| Crystal | Symmetry | Case | Method | Magnetization M [μB/atom] |
|---|---|---|---|---|
| trigonal ZrV2SSe5 | P3m1 | (0001)-plane biaxial strain: -3.6%, cell clamped out of plane | LDA | 0.04 |